PBEsol ΔSCF on r²SCAN+rVV10 geometries predicts that a surface C atom (bonded to 3 H, and to C of the adsorbate; 2.0 Å above the adsorbate-free surface's top heavy atom) beside reacted NiCp2 (turned into C11H13Ni (with CH3 from the slab, on Si)) on TMS-functionalized α-cristobalite SiO₂(101) with 2.4 O-TMS and 2.4 OH per nm² (coverage 0.61 per nm²) (remark: its lab check passed, but had no case like this; one of several forms of this termination; other products may be lower) has a core-level C 1s binding energy (from the vacuum level of the adsorbate-free surface, calibrated to one measured line) of 289.45 eV. HSE06 ΔSCF on r²SCAN+rVV10 geometries gives a C atom (in C2H5O; bonded to 2 H, O and C) of reacted Si(OEt)4 (split into C6H15O3Si (on Hf and O) and C2H5O (on Hf)) on bare monoclinic HfO2(001) (coverage 0.95 per nm²) (remark: its lab check passed, but had no case like this; the surface is metastable, as it has a lower form; other products may be lower) a core-level C 1s binding energy (from the vacuum level of the adsorbate-free surface, calibrated to one measured line) of 291.83 eV.